aqueous conversion of [Ni(C4H5NO4)(H2O)3] (octahedral, triplet, ligand bound by 1 amine N and 2 carboxyl O) to [Ni(C4H5NO4)(H2O)4] (octahedral, triplet, ligand bound by 1 amine N and 1 carboxyl O), balanced by liquid water; ligand, in any protonation state: L-aspartate by ωB97M-V/SMD//B3LYP-D4 with no outer waters (remark: not checked against measurements) => ΔG° at 25 °C 25.0 kJ/mol
aqueous conversion of [WO2(OH)(H2O)3]⁺ (octahedral, singlet) to [WO(OH)3(H2O)2]⁺ (octahedral, singlet), water in the balanced reaction taken as liquid by ωB97M-V/SMD//B3LYP-D4 with 12 explicit outer waters and a learned potential's vibrations (remark: not checked against measurements; unsure by about 10 kJ/mol) => ΔG° at 25 °C 3.0 kJ/mol
aqueous conversion of [In(C2H7O7P2)(H2O)4]²⁺ (octahedral, singlet, ligand bound by 2 phosphoryl O, protonated at alcohol O and phosphoryl O ×3) to [In(C2H7O7P2)(H2O)6]²⁺ (capped octahedral, singlet, ligand bound by 1 phosphoryl O, protonated at alcohol O and phosphoryl O ×3), balanced by liquid water; ligand, in any protonation state: 1-hydroxyethane-1,1-diphosphonate by ωB97M-V/SMD//B3LYP-D4 with 12 explicit outer waters and a learned potential's vibrations (remark: not checked against measurements; unsure by about 10 kJ/mol) => ΔG° at 25 °C 30.0 kJ/mol
aqueous conversion of [In(C6H5N3)(H2O)5]³⁺ (octahedral, singlet, ligand bound by 1 ring N, protonated at ring N) to [In(C6H5N3)(H2O)6]³⁺ (capped trigonal prismatic, singlet, ligand bound by 1 ring N, protonated at ring N), balanced by liquid water; ligand, in any protonation state: benzotriazole by ωB97M-V/SMD//B3LYP-D4 with 12 explicit outer waters and a learned potential's vibrations (remark: not checked against measurements; unsure by about 10 kJ/mol) => ΔG° at 25 °C 29.0 kJ/mol
the aqueous conversion of [Fe(C3H2O4)(H2O)4]⁺ (octahedral, sextet, ligand bound by 2 carboxyl O) to [Fe(C3H3O4)(OH)(H2O)3]⁺ (octahedral, sextet, ligand bound by 2 carboxyl O, protonated at carboxyl O), balanced by liquid water; ligand, in any protonation state: malonate by r²SCAN-D4/SMD//B3LYP-D4 with no outer waters (remark: not checked against measurements) => ΔG° at 25 °C 19.1 kJ/mol
aqueous conversion of [Bi(C3H4N2)(H2O)7]³⁺ (dodecahedral, singlet, ligand bound by 1 ring N, protonated at ring N) to [Bi(C3H4N2)(H2O)5]³⁺ (pentagonal pyramidal, singlet, ligand bound by 1 ring N, protonated at ring N), balanced by liquid water; ligand, in any protonation state: imidazole by ωB97M-V/SMD//B3LYP-D4 with no outer waters (remark: not checked against measurements) => ΔG° at 25 °C 3.8 kJ/mol
aqueous conversion of [Cr(H2O)6]²⁺ (octahedral, quintet) to [Cr(H2O)4]²⁺ (square planar, quintet), water in the balanced reaction taken as liquid by r²SCAN-D4/SMD//B3LYP-D4 with no outer waters (remark: not checked against measurements) => ΔG° at 25 °C 15.7 kJ/mol
aqueous conversion of [BiF(OH)(H2O)3]⁺ (distorted square pyramidal, singlet) to [BiF(OH)(H2O)4]⁺ (pentagonal pyramidal, singlet), water in the balanced reaction taken as liquid by r²SCAN-D4/SMD//B3LYP-D4 with no outer waters (remark: not checked against measurements) => ΔG° at 25 °C 2.3 kJ/mol
aqueous conversion of [Cd(OH)2(H2O)3] (distorted square pyramidal, singlet) to [Cd(OH)2(H2O)] (T-shaped, singlet), water in the balanced reaction taken as liquid by PBE0-D3(BJ)/SMD//B3LYP-D4 with no outer waters (remark: not checked against measurements) => ΔG° at 25 °C -7.2 kJ/mol
aqueous conversion of [Ce(SO4)2(OH)(H2O)5]²⁻ (dodecahedral, doublet, ligand bound by 2 sulfuryl O) to [Ce(SO4)2(OH)(H2O)4]²⁻ (dodecahedral, doublet, ligand bound by 3 sulfuryl O), balanced by liquid water; ligand, in any protonation state: sulfate by ωB97M-V/SMD//B3LYP-D4 with no outer waters (remark: not checked against measurements) => ΔG° at 25 °C -15.5 kJ/mol
aqueous conversion of [HfF(OH)2(H2O)4]⁺ (pentagonal bipyramidal, singlet) to [HfF(OH)2(H2O)5]⁺ (dodecahedral, singlet), water in the balanced reaction taken as liquid by PBE0-D3(BJ)/SMD//B3LYP-D4 with no outer waters (remark: not checked against measurements) => ΔG° at 25 °C 28.1 kJ/mol
the aqueous conversion of [SnCl2(OH)2(H2O)2] (octahedral, singlet) to [SnCl2(OH)2(H2O)] (trigonal bipyramidal, singlet), balanced by liquid water by ωB97M-V/SMD//B3LYP-D4 with no outer waters (remark: not checked against measurements) => ΔG° at 25 °C 9.1 kJ/mol